* gas-phase reaction AuMe(PF3) → AuMe + PF3: a collision-limit estimate on CCSD(T)//PBE0-D3(BJ) (remark: not checked against measurements) log10 of an upper bound on the high-pressure rate constant in s⁻¹ (200 °C) 2.9, log10 of an upper bound on the high-pressure rate constant in s⁻¹ (300 °C) 5.5, log10 of an upper bound on the high-pressure rate constant in s⁻¹ (400 °C) 7.3